Simulation summary

| crystal | case | functional | remark | core-level Zn 2p3/2 binding-energy shift (relative to the substrate's own line) [eV] | initial-state part of the Zn 2p3/2 shift (relative to the substrate's own line) [eV] |
|---|---|---|---|---|---|
| hydroxyl-covered wurtzite-type ZnO(0001) bearing 5.6 bridge-bonded OH groups per square nanometer | surface Zn atom (bonded to 4 O; 1.3 Å below the adsorbate-free surface's top heavy atom; one of 2 alike) beside the adsorbed product of the step O-ZnMe* + H2O → O-Zn(OH)* + CH4 (earlier: ZnMe2 binds at O-H and loses Me as CH4), surface coverage 0.92 nm⁻² | r²SCAN ΔSCF on r²SCAN+rVV10 geometries | its lab check passed, but had no case like this; the slab has an unscreened polarization field; the slab's own field lowers the top's lines by roughly 0.2 eV against the substrate's; the product may have lower forms | 0.33 | 0.31 |